Simulation summary

Calculations on a C dangling bond (backed by three Si, a C adatom over a second-layer C) near the interface of SiO2 on the polar faces of 4H-SiC (0.5 Å into the amorphous SiO2 from interface 1, the Si face, (0001), of 4H-SiC against SiO2, total charge +1, reaction: among the atoms of C-H + H in a bond of the channel, a step that breaks C-H, Si-C and Si-H and forms C-Si and C-H) with r2SCAN + harmonic transition-state theory (remark: one path at one site in one model; a more direct path may be much lower; only H's modes are counted; no tunnelling; the same calculation in HSE06 missed its lab check) yield a deuterium kinetic isotope effect (k_H/k_D) on the forward rate constant at 125 °C of 2.7, a deuterium kinetic isotope effect (k_H/k_D) on the forward rate constant at 400 °C of 1.9, a k_r,H/k_r,D at 125 °C of 3.5 and a k_r,H/k_r,D at 400 °C of 2.2.